Zn$_8$Ir, slab cut parallel to the (100) plane, parent-cubic {110} orientation, with a thickness of about 8 Å by HISS+SOC → WF 3.9 eV
Pb3SeTe2 [C2/c], (010) surface, 6.7 Å film by GGA-PBEsol → WF 4.3 eV
(001) TiAs surface [P2$_1$3], 5.0 Å thin film by GGA-PBEsol → WF 4.5 eV
(110) Co$_4$Fe surface [I4/m], 13.2 Å thin film by GGA-PBEsol → WF 4.5 eV